Calculated properties

transition-state theory on r2SCAN+rVV10 (no better than guessing on published processes) gives the initial uptake of MoCl5 after the inhibitor dichlorodimethylsilane (100 Pa; a layer with a one-molecule gap in each cell wherever it stays) on bare W(110) vs. amorphous Si3N4 (4.3 nm⁻² NH2, 4.3 nm⁻² NH) (precursor at 10 Pa) (remark: this method missed its lab check on sticking probabilities; first steps on ideal surfaces, not a film's selectivity; one patch of a glass that a learned potential made; the slab has a lower form; this approach missed its lab check on selectivity; uptake on Si3N4 may be too low; uptake on W(110) may be too high) a base-10 logarithm of the uptake rate on W(110) relative to Si3N4 at 250 °C of 5.3, a base-10 logarithm of the uptake rate on W(110) relative to Si3N4 at 400 °C of 5.5 and a base-10 logarithm of the uptake rate on W(110) relative to Si3N4 at 550 °C of 5.5.